Simulation summary

[r2SCAN+rVV10] Cs₃NaZn₂Cl₈ (P3̄m1): electron effective mass for density of states calculations = 0.43 m₀, electron effective density of states (Nc) at 300 K = 7.1e+18 cm⁻³, energy separation to the next conduction band = 0.88 eV, mh = 7.3 m₀, mdh* = 8.8 m₀, effective density of states in the valence band at 300 K = 6.5e+20 cm⁻³
[r2SCAN+U] CoZrSbO₆ (P4₂nm): energy above the convex hull = 79 meV atom⁻¹, density ρ = 5.87 g/cm³, E_form (SOC) = -2.184 eV per atom
[DFT (r2SCAN)] LaNi₃ZnAl (P2/m) (remark: metallic, and in good metals electrons carry most of the heat): electron thermal conductivity ke at 300 K (WF law) = 31 W/mK, B/G ratio = 2.50, longitudinal acoustic velocity = 5.00 km s⁻¹, transverse sound velocity = 2.55 km s⁻¹, average elastic wave velocity vm = 2.86 km s⁻¹, Debye temperature = 341 K, κph,min = 0.90 W/mK
[r2SCAN+SOC] Na3Pa3UN8 (R-3m): hole-band spin splitting = 0.00 meV, coefficient α of the SOC-induced valence-band spin splitting = 0.00 eV Å, SOC-induced conduction-band spin splitting = 0.00 meV, conduction band spin splitting parameter αc = 0.00 eV Å
[r2SCAN+rVV10] CsScSnI₆ (P312): minimum Sc–I interatomic distance = 2.89 Å, minimum Sn–I interatomic distance = 3.14 Å, minimum Cs–I interatomic distance = 3.76 Å
[hybrid DFT (HSE06)] PtZn₂Ge (P6₃/mmc): theoretical electronic band gap = 0.0 eV
[hybrid DFT (HSE06)] MnAl2Te4 (P-42m): theoretical smallest direct gap = 1.93 eV, theoretical fundamental gap including spin–orbit effects = 1.78 eV
[DFT (r2SCAN)] HfNbSn (I4mm): average imaginary part of the interband relative permittivity (800–2500 nm) = 33